Calculated properties

Si-H oxidation of Si(OH)$_{3}$-H by ClO⁻(aq), 3 more waters included explicitly, 1 mol dm⁻³ etchant, oxidation proceeds stepwise / ωB97M-V/SMD//B3LYP-D4 (remark: this method missed its lab check) / Gibbs free energy of the reactant complex relative to the separated reactants at 25 °C: 10.2 kJ/mol / ΔG of TS1 for Si-O bond formation at 25 °C with respect to the separate reactants: 33.3 kJ/mol / ΔG(INT) vs. separated reactants (adduct, 25 °C): 30.1 kJ/mol / Gibbs energy of TS II relative to the separated reactants, H–O bond formation, Si–H bond cleavage and O–Cl bond cleavage, 25 °C: 72.5 kJ/mol / ΔG of the product complex vs. separated reactants (25 °C): -422.3 kJ/mol
combined attack of H$_{3}$PO$_{4}$(aq) and H$_{3}$O⁺(aq) that cleaves the Si–N bond in silicon nitride modeled as the cluster Si(NHSiH$_{3}$)$_{3}$-NH$_{2}$, 3 extra explicit H2O, [preassociated etchant] = 1 M, associative mechanism / ωB97M-V/C-PCM//B3LYP-D4 (remark: this method missed its lab check) / Gibbs free energy of the reactant complex relative to the separated reactants at 25 °C: -6.7 kJ/mol / ΔG of TS1 for Si-O bond formation at 25 °C with respect to the separate reactants: 5.5 kJ/mol / relative free energy ΔG of the adduct IM1 at 25 °C (separated reactants taken as zero): -1.7 kJ/mol / ΔG(separated reactants → TS2) at 25 °C (H transfer): -1.5 kJ/mol / G(INT2, adduct) − G(separated reactants) at 25 °C: -35.7 kJ/mol / TS3 free energy vs. free reactants (Si-N bond rupture, 25 °C): -25.4 kJ/mol
the aqueous cleavage of the Si-Si bond of SiH(SiH3)F-SiH3 (a cluster model of silicon) by water (helped by H3PO4), 3 further explicit waters, etchant at 1 mol/L, associative path / ωB97M-V/SMD//B3LYP-D4 (remark: this method missed its lab check) / Gibbs free energy of the reactant complex relative to the separated reactants at 25 °C: 10.5 kJ/mol / ΔG at 25 °C from the separated reactants to the first transition state (Si–O bond formation with hydrogen transfer): 78.7 kJ/mol / relative free energy ΔG of the adduct IM1 at 25 °C (separated reactants taken as zero): 70.5 kJ/mol / Gibbs free energy ΔG at 25 °C of the second transition state, in which the Si–Si bond breaks, referenced to infinitely separated reactants: 104.2 kJ/mol / G$_{rel}$ of intermediate 2 after bond scission and attachment of a new group to the center (25 °C, reference: separated reactants): 102.1 kJ/mol / ΔG of the product complex vs. separated reactants (25 °C): -76.8 kJ/mol
the aqueous cleavage of the Si-Ge bond of Si(OH)2F-GeH3 (a cluster model of SiGe) by water, 3 further explicit waters, in pure water, associative path / ωB97M-V/C-PCM//B3LYP-D4 (remark: this method missed its lab check) / Gibbs free energy of the reactant complex relative to the separated reactants at 25 °C: 9.4 kJ/mol / ΔG$_{TS1}$ vs. isolated reactants (Si–O bond making plus 2 H transfers, T = 25 °C): 73.2 kJ/mol / relative free energy ΔG of the adduct IM1 at 25 °C (separated reactants taken as zero): 53.6 kJ/mol / ΔG(isolated reactants → transition state 2) for cleavage of the Si–Ge bond at 25 °C: 78.7 kJ/mol / G$_{rel}$ of intermediate 2 after bond scission and attachment of a new group to the center (25 °C, reference: separated reactants): 48.8 kJ/mol / Gibbs free energy change at 25 °C from the isolated reactants to the third transition state (transfer of hydrogen): 54.4 kJ/mol
cleavage of the Al–N bond by HBr in water for the Al(OH)$_{2}$(H$_{2}$O)-NH$_{2}$ cluster model of AlN, with 3 extra waters treated explicitly, 1 mol L⁻¹ preassembled etchant, metal first coordinates the incoming group / ωB97M-V/SMD//B3LYP-D4 (remark: this method missed its lab check; includes the metal's uptake of water; the metal may hold too few waters) / Gibbs free energy of the reactant complex relative to the separated reactants at 25 °C: -23.3 kJ/mol / ΔG at 25 °C from the separated reactants to the first transition state (Al–Br bond formation with hydrogen transfer): -1.2 kJ/mol / Gibbs free energy of the intermediate (bond intact, new non-water ligand on the metal) relative to the separated reactants at 25 °C: -5.0 kJ/mol / ΔG(isolated reactants → transition state 2) for cleavage of the Al–N bond at 25 °C: 32.6 kJ/mol / ΔG of the product complex vs. separated reactants (25 °C): -15.8 kJ/mol
the aqueous cleavage of the Ge-Ge bond of GeH2(OH)-GeH3 (a cluster model of germanium) by F⁻ with NH4⁺, 3 further explicit waters, etchant at 1 mol/L, its parts already together, associative path / PBE0-D3(BJ)/SMD//B3LYP-D4 (remark: this method missed its lab check) / Gibbs free energy of the reactant complex relative to the separated reactants at 25 °C: 18.9 kJ/mol / relative free energy ΔG of the adduct IM1 at 25 °C (separated reactants taken as zero): 36.5 kJ/mol / Gibbs free energy ΔG at 25 °C of the second transition state, in which the Ge–Ge bond breaks, referenced to infinitely separated reactants: 119.6 kJ/mol / G$_{rel}$ of intermediate 2 after bond scission and attachment of a new group to the center (25 °C, reference: separated reactants): 111.8 kJ/mol / Gibbs free energy change at 25 °C from the isolated reactants to the third transition state (transfer of hydrogen): 120.0 kJ/mol / ΔG of the product complex vs. separated reactants (25 °C): 46.3 kJ/mol
hydrolysis of the Si–O bond in the SiO$_{2}$ cluster model Si(OH)$_{3}$-OSi(OSiH$_{3}$)$_{3}$ by H2O in aqueous solution, +3 explicit H2O, pure H2O, associative / ωB97M-V/SMD//B3LYP-D4 (remark: this method missed its lab check) / Gibbs free energy of the reactant complex relative to the separated reactants at 25 °C: 13.2 kJ/mol / relative free energy ΔG of the adduct IM1 at 25 °C (separated reactants taken as zero): 47.3 kJ/mol / G(INT2, adduct) − G(separated reactants) at 25 °C: 76.9 kJ/mol / Gibbs free energy change at 25 °C from the isolated reactants to the third transition state (transfer of hydrogen): 77.1 kJ/mol / Gibbs free energy of the third intermediate (adduct) relative to the separated reactants at 25 °C: 73.9 kJ/mol / ΔG of the product complex vs. separated reactants (25 °C): 31.1 kJ/mol
aqueous oxidation of the Si-H bond of Si(OSiH$_{3}$)$_{3}$-H (a cluster model of silicon's native oxide) by Br$_{2}$, etchant conc. 1 M, single-step oxidation, 3 added explicit H₂O / PBE0-D3(BJ)/SMD//B3LYP-D4 (remark: this method missed its lab check) / Gibbs free energy of the reactant complex relative to the separated reactants at 25 °C: 32.3 kJ/mol / Gibbs energy of the transition state relative to the separated reactants (Si-O forms, H-Br forms, Si-H breaks and Br-Br breaks, 25 °C): 59.6 kJ/mol / ΔG of the product complex vs. separated reactants (25 °C): -234.7 kJ/mol
the aqueous cleavage of the Si-N bond of Si(NH2)2(OH)-NHSiH3 (a cluster model of silicon nitride) by water, 4 further explicit waters, in pure water, associative path / ωB97M-V/SMD//B3LYP-D4 (remark: this method missed its lab check) / Gibbs free energy of the reactant complex relative to the separated reactants at 25 °C: 17.1 kJ/mol / ΔG of TS1 for Si-O bond formation at 25 °C with respect to the separate reactants: 56.7 kJ/mol / relative free energy ΔG of the adduct IM1 at 25 °C (separated reactants taken as zero): 55.1 kJ/mol / ΔG‡ of TS2 (2 H transfers) measured from the separated reactants at 25 °C: 58.3 kJ/mol / G(INT2, adduct) − G(separated reactants) at 25 °C: -5.4 kJ/mol / Gibbs free energy change at 25 °C from the isolated reactants to the third transition state (transfer of hydrogen): 38.4 kJ/mol
acid hydrolysis of the Hf–O bond in the HfO$_{2}$ cluster model Hf(OH)$_{3}$-OHf(OH)$_{3}$ by aqueous H$_{3}$O⁺, reactants plus 4 explicit H2O, etchant conc. 1 M, hydrolysis route / ωB97M-V/SMD//B3LYP-D4 (remark: this method missed its lab check; includes the metal's uptake of water; the metal may hold too few waters; forms with a further bridge, which can be much lower, were left out) / Gibbs free energy of the reactant complex relative to the separated reactants at 25 °C: -153.8 kJ/mol / Gibbs energy of the activated complex for hafnium–oxygen bond rupture minus that of the isolated reactants at 25 °C: -93.3 kJ/mol / ΔG of the product complex vs. separated reactants (25 °C): -133.6 kJ/mol
Si(OSiH$_{3}$)(CH$_{3}$)$_{2}$–OSiH$_{3}$ + F⁻(aq) (Si–O cleavage, low-k OSG cluster model), plus 3 explicit H2O, etchant conc. 1 M, proceeding associatively / LC-ωPBE-D3(BJ)/SMD//B3LYP-D4 (remark: this method missed its lab check) / Gibbs free energy of the reactant complex relative to the separated reactants at 25 °C: 41.1 kJ/mol / ΔG(INT) vs. separated reactants (adduct, 25 °C): 76.2 kJ/mol / ΔG(isolated reactants → transition state 2) for cleavage of the Si–O bond at 25 °C: 93.9 kJ/mol / ΔG of the product complex vs. separated reactants (25 °C): 63.6 kJ/mol
aqueous Si–H oxidation of SiH$_{2}$(OH)-H with peracetic acid as the oxidant, 3 more waters included explicitly, 1 mol dm⁻³ etchant, oxidation proceeds stepwise / ωB97M-V/SMD//B3LYP-D4 (remark: this method missed its lab check) / Gibbs free energy of the reactant complex relative to the separated reactants at 25 °C: 17.5 kJ/mol / ΔG$_{TS1}$ vs. isolated reactants (Si–O bond making plus 2 H transfers, T = 25 °C): 67.1 kJ/mol / relative free energy ΔG of the adduct IM1 at 25 °C (separated reactants taken as zero): 66.5 kJ/mol / G(INT2, adduct) − G(separated reactants) at 25 °C: 32.1 kJ/mol / Gibbs energy of the third transition state relative to the separated reactants (H-O forms, Si-H breaks, O-O breaks and 3 H transfers, 25 °C): 98.2 kJ/mol / ΔG of the product complex vs. separated reactants (25 °C): -428.0 kJ/mol
cleavage of the Si–Si bond in the Si cluster model Si(SiH$_{3}$)F$_{2}$-SiH$_{3}$ by aqueous F⁻, microsolvated with 1 extra H2O, 1 mol·L⁻¹ etchant, associative (via adduct) / DLPNO-CCSD(T)/CBS//B3LYP-D4 plus ωB97M-V/SMD solvation (remark: this method missed its lab check; with so few waters the separated reactants lie too high, so the etchant seems too reactive) / Gibbs free energy of the reactant complex relative to the separated reactants at 25 °C: 28.5 kJ/mol / relative free energy ΔG of the adduct IM1 at 25 °C (separated reactants taken as zero): -51.3 kJ/mol / G$_{rel}$ of intermediate 2 after bond scission and attachment of a new group to the center (25 °C, reference: separated reactants): 7.0 kJ/mol / ΔG of the product complex vs. separated reactants (25 °C): -161.8 kJ/mol
the aqueous cleavage of the Sc-O bond of ScCl2(H2O)-OSc(OH)2(H2O) (a cluster model of Sc2O3) by OH⁻, 3 further explicit waters, etchant at 1 mol/L, hydrolysis / ωB97M-V/SMD//B3LYP-D4 (remark: this method missed its lab check; includes the metal's uptake of water; the metal may hold too few waters; forms with a further bridge, which can be much lower, were left out) / Gibbs free energy of the reactant complex relative to the separated reactants at 25 °C: -141.5 kJ/mol / Gibbs energy of the activated complex for scandium–oxygen bond rupture minus that of the isolated reactants at 25 °C: -87.3 kJ/mol / ΔG of the product complex vs. separated reactants (25 °C): -102.7 kJ/mol
the aqueous cleavage of the Si-Si bond of Si(SiH3)2(OH)-SiH3 (a cluster model of silicon) by OH⁻, 6 further explicit waters, etchant at 1 mol/L, associative path / r²SCAN-D4/SMD//B3LYP-D4 (remark: this method missed its lab check) / Gibbs free energy of the reactant complex relative to the separated reactants at 25 °C: -24.4 kJ/mol / ΔG at 25 °C from the separated reactants to the first transition state (Si–O bond formation with hydrogen transfer): 26.1 kJ/mol / relative free energy ΔG of the adduct IM1 at 25 °C (separated reactants taken as zero): 14.7 kJ/mol / Gibbs free energy ΔG at 25 °C of the second transition state, in which the Si–Si bond breaks, referenced to infinitely separated reactants: 33.6 kJ/mol / G$_{rel}$ of intermediate 2 after bond scission and attachment of a new group to the center (25 °C, reference: separated reactants): 7.8 kJ/mol / Gibbs free energy change at 25 °C from the isolated reactants to the third transition state (transfer of hydrogen): -0.2 kJ/mol
the aqueous cleavage of the Zr-O bond of Zr(OH)3-OZr(OH)3 (a cluster model of ZrO2) by water, 3 further explicit waters, in pure water, hydrolysis / r²SCAN-D4/SMD//B3LYP-D4 (remark: this method missed its lab check; includes the metal's uptake of water; the metal may hold too few waters; forms with a further bridge, which can be much lower, were left out) / Gibbs free energy of the reactant complex relative to the separated reactants at 25 °C: -81.2 kJ/mol / Gibbs energy of the activated complex for zirconium–oxygen bond rupture minus that of the isolated reactants at 25 °C: -34.3 kJ/mol / ΔG of the product complex vs. separated reactants (25 °C): -43.1 kJ/mol
the aqueous cleavage of the Si-N bond of Si(NH2)(OH)2-NHSiH3 (a cluster model of silicon nitride) by H3PO4 with H3O⁺, 3 further explicit waters, etchant at 1 mol/L, its parts already together, associative path / ωB97M-V/SMD//B3LYP-D4 (remark: this method missed its lab check) / Gibbs free energy of the reactant complex relative to the separated reactants at 25 °C: -30.1 kJ/mol / ΔG of TS1 for Si-O bond formation at 25 °C with respect to the separate reactants: -13.2 kJ/mol / relative free energy ΔG of the adduct IM1 at 25 °C (separated reactants taken as zero): -37.1 kJ/mol / ΔG(separated reactants → TS2) at 25 °C (H transfer): -19.2 kJ/mol / G(INT2, adduct) − G(separated reactants) at 25 °C: -51.7 kJ/mol / TS3 free energy vs. free reactants (Si-N bond rupture, 25 °C): -34.9 kJ/mol
aqueous cleavage of the Si-Ge bond of Si(OH)-Ge at a corner of a ten-atom cage cut from silicon and capped with H, as on a (111) face, with Si elsewhere (a cluster model of SiGe) by HF, plus 3 explicit H2O, etchant conc. 1 M, proceeding associatively / LC-ωPBE-D3(BJ)/SMD//B3LYP-D4 (remark: this method missed its lab check) / Gibbs free energy of the reactant complex relative to the separated reactants at 25 °C: 17.0 kJ/mol / ΔG$_{TS1}$ vs. isolated reactants (Si–F bond making plus 2 H transfers, T = 25 °C): 64.3 kJ/mol / relative free energy ΔG of the adduct IM1 at 25 °C (separated reactants taken as zero): 63.3 kJ/mol / G$_{rel}$ of intermediate 2 after bond scission and attachment of a new group to the center (25 °C, reference: separated reactants): 76.1 kJ/mol / ΔG of the product complex vs. separated reactants (25 °C): -43.8 kJ/mol
Ge-Si oxidation in GeH$_{3}$-SiH$_{3}$ (cluster model for SiGe) by peroxyethanoic acid with added HF, aqueous, +3 explicit H2O, [preassociated etchant] = 1 M, one-step oxidation / LC-ωPBE-D3(BJ)/SMD//B3LYP-D4 (remark: this method missed its lab check) / Gibbs free energy of the reactant complex relative to the separated reactants at 25 °C: 25.2 kJ/mol / activation Gibbs energy ΔG‡ with respect to separated reactants, Ge–O and Si–O bonds forming, Ge–Si and O–O bonds breaking, H transfer, 25 °C: 138.0 kJ/mol / ΔG of the product complex vs. separated reactants (25 °C): -412.5 kJ/mol